- potassium magnesium antimonide KMgSb (space group P63/mmc): r2SCAN+rVV10 net moment 0.0 μB per atom
- copper cadmium gallium telluride CuCd2GaTe4 (space group I-4): HSE06 volume 31 Å³ per atom
- iron indium sulfide Fe2In2S5 (space group P2/c): r2SCAN+rVV10 volume 21 Å³ per atom
- ordered Mg0.25Zn0.75S (space group P-43m): HSE06 energy of formation -1.1 eV per atom
- calcium aluminum oxide Ca6Al2O (space group C2/m): r²SCAN (remark: the magnetic order is undecided) largest atomic moment 0.03 μB, magnetisation 0.05 T, size of the spin polarisation at Fermi level 2 %
- Ba2CrN3 (space group Cmce): r²SCAN largest atomic moment 0.58 μB, magnetisation 0.00 T, size of the spin polarisation at Fermi level 0.00 %, lead of parallel spins over the best other order -5 meV per magnetic atom
- K3O7Si2Y (space group P63/mmc): r²SCAN calculated band gap 4.2 eV
- Hf-Fe-Cu compound Hf2Fe3Cu (space group P63/mmc): r²SCAN net moment 0.0 μB per atom
- Ba(SCN)2 (barium thiocyanate) (space group C2/c), O incorporated on the N sublattice (O_N): the study of a defect in HSE06 (with r2SCAN+rVV10's lattice and size correction) defect's acceptor level by HSE06, above the valence-band top 3.39 eV, defect's deepest level by HSE06, from the nearer band edge 2.33 eV, dopant donor level below the conduction-band bottom, by HSE06 2.33 eV
- mercury beryllium telluride Hg2BeTe3 (space group Cc): r2SCAN+rVV10 flatness of the equilibrium shape 1.1, sphericity of the equilibrium shape 0.90
- Fe2Rh (space group Cmcm): r²SCAN energy of formation -0.2 eV per atom
- cubic gallium arsenide: an optimally tuned hybrid (PBE-based) tuned share of exact exchange at short range 25.2 %, spread of the Wannier function that it's tuned on 3.46 Å²